Simulation summary

TaNbN [P-3m1], neutral H interstitial, 24-atom cell / GGA-PBEsol / density of electronic states g(E) within roughly 0.4 eV on either side of the Fermi level: 0.402 states/eV per atom
rhombohedral Ba-Rh-Pt-Ga compound BaRhPt2Ga4 [#166], Pd atom occupying a Rh lattice site, on 1 of 4 sublattice sites / HSE / density of electronic states g(E) within roughly 0.4 eV on either side of the Fermi level: 0.318 states/eV per atom
orthorhombic zirconium nickel indium selenide (ZrNiInSe3) [#63], neutral vacancy on the Zr sublattice, 36-atom simulation cell / r²SCAN / density of electronic states g(E) within roughly 0.4 eV on either side of the Fermi level: 0.587 states/eV per atom
rhombohedral Zr2Hf3C4N [#166], neutral vacancy on the C sublattice (next to 6 Hf), 30-atom simulation cell / HSE / density of electronic states g(E) within roughly 0.4 eV on either side of the Fermi level: 0.172 states/eV per atom
Nb2Mo2S7Se [Pm] / GFN1-xTB (tight binding) / density of electronic states g(E) within roughly 0.4 eV on either side of the Fermi level: 0.646 states/eV per atom
Ti2VAu [Ama2] / GGA-PBEsol / density of electronic states g(E) within roughly 0.4 eV on either side of the Fermi level: 0.958 states/eV per atom
cubic Nb-Mn-Fe-Al compound NbMnFeAl [#216] / optB86b-vdW / density of electronic states g(E) within roughly 0.4 eV on either side of the Fermi level: 0.936 states/eV per atom / spin polarisation near the Fermi level: -52.52 % / maximum local spin moment: 0.667 μB
orthorhombic Sc4CSe3 [#65] / DFT-LDA / density of electronic states g(E) within roughly 0.4 eV on either side of the Fermi level: 0.375 states/eV per atom
monoclinic HgIn4SeTe2 [#10], Ga atom occupying a Hg lattice site, on 1 of 4 sublattice sites / r2SCAN+SOC / density of electronic states g(E) within roughly 0.4 eV on either side of the Fermi level: 0.336 states/eV per atom
orthorhombic Pd-Cu compound Pd5Cu3 [#65] / HSE03 / density of electronic states g(E) within roughly 0.4 eV on either side of the Fermi level: 0.558 states/eV per atom
Ba2Ag4Zn3Ga [P-4m2] / HSE / density of electronic states g(E) within roughly 0.4 eV on either side of the Fermi level: 0.449 states/eV per atom
monoclinic Ta4CN [#12], neutral vacancy on the Ta sublattice (next to 2 C and 1 N), 36-atom simulation cell / r²SCAN / density of electronic states g(E) within roughly 0.4 eV on either side of the Fermi level: 0.334 states/eV per atom
trigonal vanadium molybdenum nitride (V3Mo5N8) [#164] / r2SCAN+SOC / density of electronic states g(E) within roughly 0.4 eV on either side of the Fermi level: 0.476 states/eV per atom
monoclinic Au-In compound Au8In3 [#12], neutral vacancy on the Au sublattice (site 4 of 4), 33-atom simulation cell / r²SCAN / density of electronic states g(E) within roughly 0.4 eV on either side of the Fermi level: 0.302 states/eV per atom
tetragonal yttrium gold antimonide (Y5Au2Sb) [#140], In atom occupying an Au lattice site, on 1 of 8 sublattice sites / r2SCAN+SOC / density of electronic states g(E) within roughly 0.4 eV on either side of the Fermi level: 0.709 states/eV per atom
Ru2B3 [P63/mmc] / TM / density of electronic states g(E) within roughly 0.4 eV on either side of the Fermi level: 0.207 states/eV per atom
tetragonal silver tin antimonide (AgSn4Sb5) [#139] / HSE / density of electronic states g(E) within roughly 0.4 eV on either side of the Fermi level: 0.425 states/eV per atom
rhombohedral cobalt platinum nickel silicide (CoPtNiSi3) [#160] / HSE12s / density of electronic states g(E) within roughly 0.4 eV on either side of the Fermi level: 0.356 states/eV per atom
enargite-type Cu3SbS4 / SOGGA / density of electronic states g(E) within roughly 0.4 eV on either side of the Fermi level: 0.262 states/eV per atom
orthorhombic Y-Pt compound Y2Pt [#62] / WC / density of electronic states g(E) within roughly 0.4 eV on either side of the Fermi level: 0.938 states/eV per atom
Cu3Au-type SnPt3, Ag atom occupying a Sn lattice site, on 1 of 8 sublattice sites / r2SCAN+SOC / density of electronic states g(E) within roughly 0.4 eV on either side of the Fermi level: 0.442 states/eV per atom
cubic Y-Sc-Au-Ag compound YScAuAg [#216], neutral vacancy on the Sc sublattice, 32-atom simulation cell / HSE / density of electronic states g(E) within roughly 0.4 eV on either side of the Fermi level: 0.560 states/eV per atom
TiS [P63/mmc] / r²SCAN / density of electronic states g(E) within roughly 0.4 eV on either side of the Fermi level: 0.617 states/eV per atom
VPt14Zn [P4/mmm] / r2SCAN+rVV10 / density of electronic states g(E) within roughly 0.4 eV on either side of the Fermi level: 1.025 states/eV per atom